- γ′-TiNi3: r²SCAN net moment 0.00 μB/atom
- LaCuSiTe4 in P4/nbm: HSE06+D3 net moment 0.00 μB/atom
- monoclinic Sr2YCoO5 in P21: r2SCAN+U net moment 0.00 μB/atom
- orthorhombic CaSc2Si2 in Pnma: r²SCAN (remark: the magnetic order is undecided) net moment 0.06 μB/atom
- tetragonal Gd4O5 in I4cm: r²SCAN (remark: the magnetic order is undecided) net moment 2.44 μB/atom
- cubic BaSc2O4 in Fd-3m: GGA-PBEsol net moment 0.00 μB/atom
- hexagonal Zr2Ir3Pt3 in P63/mmc: r²SCAN net moment 0.00 μB/atom
- PaFe4Ni8 in I4/mmm: r²SCAN net moment 1.13 μB/atom
- tetragonal CoAgGe in I4/mmm: r²SCAN (remark: the magnetic order is undecided) net moment 0.00 μB/atom
- BaLa2MnO6 in P21: r2SCAN+U net moment 0.00 μB/atom
- triclinic Ba2Cu2Se3 in P-1: r²SCAN net moment 0.00 μB/atom
- Ca2La2O5 in P21/c: r²SCAN net moment 0.00 μB/atom